First-principles data

LuSbI$_{6}$ in #5, substitutional Se impurity at the I site (Se$_{\mathrm{I}}$) (site 3 of 3), substituted fraction x = 1/24 / r²SCAN+D3(BJ)-ATM / substitution energy 1.73 eV
Ag$_{6}$GaAl in #123, substitutional Cd impurity at the Ag site (Cd$_{\mathrm{Ag}}$) (next to 8 Ag and 4 Ga), substituted fraction x = 1/24 / MACE-MPA-0 (machine-learned potential) / substitution energy -0.01 eV
Ga$_{3}$Al$_{2}$P$_{3}$Sb$_{2}$ in #8, substitutional S impurity at the P site (S$_{\mathrm{P}}$) (site 2 of 2), substituted fraction x = 1/9 / r²SCAN+SOC (remark: doubtful: it includes the strain energy of another functional's geometry) / substitution energy 0.44 eV
BaAu2Sn in P63/mmc, In substituting for Sn, 1 in 8 / GGA-PBEsol / substitution energy 0.09 eV